GGA-PBEsol predicts that CuAgB$_2$Se$_4$ (I$\bar{4}$, #82) (+1.5% biaxial strain in the (001) plane) has a total energy per atom referenced to zero strain of 2.454 meV atom⁻¹ and an average of the two in-plane principal stresses (tension taken as positive) of 1.551 GPa.
LDA gives Ag$_3$InP$_2$O$_8$ (C2/m, #12) (-1.5% biaxial strain in the (001) plane) an electron band mass of 0.44 m_e.
TPSSh predicts that C16H24I4CuN2 (C2) has a net magnetization of 0.0 μB per atom.
r²SCAN predicts that NbMoF$_6$ (Fm$\bar{3}$m, #225) has a largest atomic spin magnetic moment of 2.409 μ_B.